Simulation summary

Q: What does r2SCAN give for the (022̄1) facet of trigonal LiNi₂Ge₂ (P3̄m1) (spin polarisation off)?
A: The surface formation energy is 1.12 J/m2.